Calculated properties

Q: What does r²SCAN+U give for Ba4CeV3O12 (space group Im-3m)?
A: The local magnetic moment on Ce is 0.04 μB and the local magnetic moment on V is 0.82 μB.

Q: What does r²SCAN+rVV10 give for C14H18O6 (space group P-1)?
A: The 24 component of the elastic stiffness tensor in Voigt notation is -19.9 GPa, the 25 component of the elastic stiffness tensor in Voigt notation is 13.6 GPa, the 26 component of the elastic stiffness tensor in Voigt notation is -12.7 GPa, the 34 component of the elastic stiffness tensor in Voigt notation is -14.9 GPa, the 35 component of the elastic stiffness tensor in Voigt notation is 8.9 GPa and the 36 component of the elastic stiffness tensor in Voigt notation is -8.3 GPa.

Q: What does r²SCAN give for CaAgIn3 (space group P21/m)?
A: The imaginary dielectric function ε2 (interband only) at 0.5 eV is 70, the imaginary dielectric function ε2 (interband only) at 0.75 eV is 44, the imaginary dielectric function ε2 (interband only) at 1 eV is 35, the imaginary dielectric function ε2 (interband only) at 1.25 eV is 40, the imaginary dielectric function ε2 (interband only) at 1.5 eV is 39 and the imaginary dielectric function ε2 (interband only) at 2 eV is 27.

Q: What does r²SCAN+rVV10 give for SrCdBiI (space group R-3m)?
A: The average electron effective mass is 0.08 m0.

Task: estimate the r²SCAN+rVV10 result for ordered LaSb0.75As0.25 (space group Cmmm).
Answer: imaginary dielectric function ε2 (interband only) at 3 eV 11 and imaginary dielectric function ε2 (interband only) at 5 eV 9.3

Q: What does r²SCAN+U shifted to the HSE06 gap give for MgMnGe2O6 (space group P21/c)?
A: The zero-frequency electronic refractive index is 1.79, the electronic dielectric constant is 3.21, the refractive index n (λ = 589 nm) is 1.82, the long-wavelength refractive-index anisotropy is 0.023, the birefringence at 589 nm is 0.022 and the Abbe number is 34.

Task: estimate the r²SCAN result for La2RhAgZn (space group P21/m).
Answer: dNN(Rh–Zn) 2.55 angstrom, dNN(Ag–Zn) 2.69 angstrom and dNN(La–Rh) 2.85 angstrom

Q: What does r²SCAN+rVV10 shifted to the HSE06 gap give for SrCaCdAsP (space group Cmc21)?
A: The real part of the refractive index for E ∥ a at 589 nm is 3.50, the n (E ∥ b, λ = 589 nm) is 3.60 and the refractive index at 589 nm for light polarized along c is 3.33.

Q: What does r²SCAN + SOC give for Tl2PdI2Br2 (space group Pmm2)?
A: The valence-band spin splitting is 0.00 meV, the spin splitting of the conduction band is 7 meV and the CB spin-splitting coefficient α is 0.11 eV Å.

Task: estimate the HSE06 result for PaPuSe4 (space group P4/mmm).
Answer: calculated band gap Eg 0.84 eV

Q: What does r²SCAN give for CaZnO2 (space group Pnma)?
A: The average electron effective mass is 0.38 m0.

Task: estimate the r²SCAN+U+rVV10 shifted to the HSE06 gap result for InCrF6 (space group C2/m).
Answer: n (E ∥ b, λ = 589 nm) 1.52, index of refraction at 589 nm for light polarized 38° from the c-axis 1.55 and refractive index at 589 nm in a direction 51° from the a axis 1.60

Q: What does r²SCAN+rVV10 give for PdP4F12 (space group I-43m)?
A: The mean atoms-in-molecules (AIM) charge on Pd is -0.22 e, the mean atoms-in-molecules (AIM) charge on P is 2.51 e and the mean atoms-in-molecules (AIM) charge on F is -0.82 e.

Task: estimate the r²SCAN+rVV10 result for FeNbSe2 (space group P21/c).
Answer: largest sphere-integrated spin magnetic moment 2.54 μB and ΔE (lowest non-altermagnetic order minus lowest altermagnetic order) -116 meV per magnetic atom

Q: What does r²SCAN give for ScRu2Sn2 (space group Pmmn)?
A: The average imaginary part of the interband relative permittivity (800–2500 nm) is 33.

Q: What does r²SCAN give for TiV4Mn5 (space group P4/mmm)?
A: The G is 84.9 GPa, the Young's modulus is 182 GPa, the negative ratio of transverse to axial strain is 0.07, the ρ is 6.64 g/cc, the bulk modulus is 69.8 GPa and the universal anisotropy index A^U is 0.10.